Calculated properties

Q: What does r2SCAN+rVV10 give for dicobalt hexacarbonyl tert-butylacetylene adsorbed on bare RuAl(110) (1.00 intact molecules per nm²) (remark: partly dissociated, with a bond stretched by over 18%; at best metastable, as a reacted form is lower in r2SCAN+rVV10)?
A: The net charge of the adsorbed species by Bader partitioning is -2.78 e and the adsorbate-induced work-function shift, Δφ is 0.31 eV.

Task: estimate the r2SCAN result for an In atom (with a share of the trapped electrons; neighbours O at 2.12, 2.19 and 2.28 Å; H at 2.18 Å; nearest metal In at 2.87 Å; 2.06 Å from the defect) at an O vacancy holding one H (charge -1; as H on metal; the missing O was bonded to 1 In and 2 Ga; nearest metals Ga at 1.8 Å, In at 2.1 Å, Ga at 2.4 Å, In at 3.0 Å and Ga at 3.6 Å) in amorphous In-Ga mixed oxide with a molar In-to-Ga ratio of 1:2 (remark: such values missed their lab check, which had only other elements; a learned potential made the glass; it may ionize in a larger cell; metals trap two of the electrons, and in HSE06 such forms are almost never as stable as charge +1).
Answer: indium-115 quadrupolar coupling C_Q -322 MHz and EFG asymmetry parameter η 0.35

Task: estimate the TASK result for a Si vacancy near the interface of SiO2 on Si(001) (model 3) (4.9 Å into the Si from interface 1, at a site bonded to 4 Si) (remark: one site in one model; a nearby site is lower; a lower state of another sort isn't counted; the same calculation in HSE06 missed its lab check).
Answer: Fermi energy relative to the Si VBM at which charge states -1 and -2 are equally stable 0.52 eV

Task: estimate the DD-r2SCAN result for a complex of W at the In position and Hf at the In position in InGaZnO4 [#10] (ordered cations, on the In site with 6 O neighbours (mean 2.19 Å) and the In site with 6 O neighbours (mean 2.19 Å), spin 1 μB at q = +3 and 2 μB at q = +2, metastable configuration at q = +3) (remark: the pair isn't bound at some charges).
Answer: charge-state transition level (3+/2+) referenced to the VBM 2.69 eV and charge-state transition level (3+/2+) under the CBM 1.39 eV

Q: What does LAK on r2SCAN geometries give for an O atom (bonded to 1 In and 3 Zn; 2.88 Å from the defect) at an O vacancy holding one H (charge -1; as H on metal; the missing O was bonded to 2 In and 2 Zn; nearest metals Zn at 1.8 Å, In at 2.3 Å, In at 2.4 Å, Zn at 2.7 Å and Zn at 3.6 Å) in amorphous In-Zn mixed oxide with a molar In-to-Zn ratio of 1:5 (remark: such values missed their lab check; a learned potential made the glass; it may ionize in a larger cell; metals trap two of the electrons, and in HSE06 such forms are almost never as stable as charge +1)?
A: The ¹⁷O QCC (C_Q) is 1.80 MHz.

Task: estimate the r2SCAN with half a core hole result for an O atom (of a hydroxyl; neighbours Ga at 1.87 Å (which has 4 O), Ga at 2.26 Å (5 O), In at 2.32 Å (6 O); H at 0.993 Å; 0.99 Å from the defect) at interstitial H (charge +1; as a hydroxyl; nearest metals Zn at 2.3 Å, Zn at 2.4 Å, Ga at 2.4 Å, Ga at 2.5 Å and In at 3.0 Å) in amorphous indium gallium zinc oxide with an atomic ratio of In:Ga:Zn = 2:3:1 (1 eV line broadening, absolute energy scale set by the measured peak of ZnO) (remark: not checked against measurements; a learned potential made the glass).
Answer: σ_peak (O K-edge absorption, 1st of 2 peaks) 0.81 Mb and oxygen K-edge photoabsorption cross section at peak 2 of 2 1.38 Mb

Task: estimate the LAK on r2SCAN geometries result for a Ga atom (neighbours O at 1.81, 1.86, 1.94 and 2.18 Å; H at 1.68 Å; nearest metal Ga at 2.95 Å; 1.68 Å from the defect) at an O vacancy holding two H (charge +2; as one H on metal and a hydroxyl; the missing O was bonded to 3 Ga; nearest metals Ga at 1.9 Å, Ga at 2.0 Å, Ga at 2.1 Å, Zn at 3.0 Å and Ga at 3.1 Å) in amorphous Ga-Zn mixed oxide with a molar Ga-to-Zn ratio of 5:1 (remark: such values missed their lab check; a learned potential made the glass).
Answer: C_Q(⁷¹Ga) -26.3 MHz and EFG asymmetry parameter η 0.21

Q: What does HSE06 give for a complex of an O vacancy defect and La at the Al position in α-Al2O3 [#167] (overall spin moment 0 μB when the defect charge is +2, 1 μB when it is +1, metastable arrangement when it is +1) (remark: from an extrapolated curve; such barriers missed their lab check, and real ones can be far lower)?
A: The electron capture barrier E_b (classical, CCD, initial charge state q = +2) is 1.06 eV.

Task: estimate the HSE06 result for oxygen vacancy near the a-ZrO2/a-SiO2 interface (at a depth of 5.6 Å in amorphous SiO2 from interface 2, 2-fold coordinated by Si) (remark: one site in one model; this method missed its lab check).
Answer: isotropic 29Si hyperfine parameter at the most spin-polarized atom in charge state +1 -1235.1 MHz

Task: estimate the harmonic transition-state theory on RPBE//rev-vdW-DF2 result for the reaction Ni(tmeda)Cl2* → NiCl2* + tmeda* on Al/Ni-terminated NiAl(110) precovered with 11.0 H per nm² (1.64 nm² cell, tmeda: tetramethylethylenediamine) (remark: only an estimate, as no saddle converged; may be too fast, as any rise to the separated fragments isn't counted; may be bound too weakly, as this method favours another spin).
Answer: base-10 logarithm of the forward reaction rate constant in s⁻¹ at 200 °C 6.8, base-10 logarithm of the forward reaction rate constant in s⁻¹ at 300 °C 7.9 and base-10 logarithm of the forward reaction rate constant in s⁻¹ at 400 °C 8.7

Q: What does HSE06 give for Al on Ti's site next to interstitial H in anatase TiO2 [I41/amd] (charge +1, spin 1/2, about Cs symmetry, nucleus: O with 1 Al at 1.92 Å and 2 Ti at 2.08 to 2.35 Å, with the most spin) (remark: a lower, rearranged state exists)?
A: The p-projected spin magnetization within the atom's PAW sphere is 0.703 electrons.

Q: What does r2SCAN+rVV10 give for a tetragonal P4mm BaTiO3(001) ferroelectric capacitor with Fe(001) electrodes under short-circuit boundary conditions (16 cation planes thick, ending in TiO2 below and BaO above, bcc Fe strained to fit the film, abrupt single-domain model, polarized away from the top interface) (remark: not checked against measurements; carriers spilled into the film in r2SCAN+rVV10, so barriers and fields reflect a pinned band edge, not the interface)?
A: The normalized out-of-plane polarization P/P_bulk in the middle of the film is 94 %.

Q: What does rev-vdW-DF2 give for one scandium atom substituting for silicon in the uppermost plane of the silicon-terminated (112) face of tetragonal MoSi2?
A: The Sc z-coordinate relative to the top atoms of the clean slab (positive towards vacuum) is 0.36 Å, the Sc displacement from the ideal lattice site is 0.42 Å, the Sc–Mo NN distance is 2.67 Å, the Sc–Si NN distance is 2.76 Å, the partial charge on Sc from Bader analysis is 1.29 e and the largest shift in a host atom's position is 0.18 Å.

Task: estimate the binary-encounter-Bethe (BEB) theory on G0W0 levels//ωB97X-D3(BJ) result for gaseous Ru(allyl)Br(CO)3 (name: (allyl)bromotricarbonylruthenium) (remark: not checked against measurements).
Answer: maximum total electron-impact ionization cross section 27.0 Å² and peak position of the electron-impact ionization cross section 76 eV

Q: What does HSE06 on r2SCAN geometries give for an O atom (bonded to 1 Ga and 3 Zn at 1.91 to 2.05 Å) in amorphous Ga-Zn mixed oxide with a molar Ga-to-Zn ratio of 1:2 (pristine, quenched model 7) (remark: such values missed their lab check; a learned potential made the glass)?
A: The ¹⁷O QCC (C_Q) is -1.25 MHz.

Q: What does r2SCAN give for an In atom (neighbours O at 2.09, 2.11, 2.17 and 2.21 Å; H at 1.86 Å; nearest metal Ga at 3.40 Å; 1.86 Å from the defect) at an O vacancy with one H 2.6 Å away (charge 0; as H on metal; the missing O was bonded to 2 In and 1 Ga; the metals nearest to the vacant site are Ga at 1.9 Å, In at 2.3 Å, In at 2.3 Å, Ga at 3.0 Å and In at 3.4 Å) in amorphous In-Ga mixed oxide with a molar In-to-Ga ratio of 3:1 (remark: not checked against measurements; a learned potential made the glass; this method's Ga and In couplings were 30 to 70% too small in two measured radicals; the isotropic part lacks core polarization; this form is never the stable one in HSE06)?
A: The ¹¹⁵In hyperfine tensor average (A_xx + A_yy + A_zz)/3 is -131 MHz, the principal value of A(¹¹⁵In) with the smallest magnitude is -119 MHz, the ¹¹⁵In HFCC (intermediate-magnitude principal component) is -135 MHz and the ¹¹⁵In hyperfine interaction along the principal axis of strongest coupling is -138 MHz.